Computed values

According to r2SCAN, the (101) facet of Sc₂Sb in P4/nmm (thickness t = 14.7 Å) has an E_vac − E_F of 2.75 eV.

According to r2SCAN, a (10-10)-cut slab of Pt₂Ir (approx. thickness: 12 Å, orientation: {211} (parent cubic basis), substitution: Ag for outermost Pt) has an E_vac − E_F of 4.68 eV.